DFT results

Calculations on Ti4SnS7Se3 (space group P3m1) with rev-vdW-DF2 yield a DOS within ~0.4 eV of EF of 0.317 states/eV per atom.
With HSE06+D3, we obtain for hafnium tungstate (space group P-3m1) a calculated band gap of 5.26 eV.
With GAM, we obtain for Li2ZnSiO4 (space group C2/m) a calculated direct band gap of 3.888 eV.
Calculations on C5H8S3 (space group C2/c) with r²SCAN+rVV10 yield an effective mass of electrons of 2.48 m_e.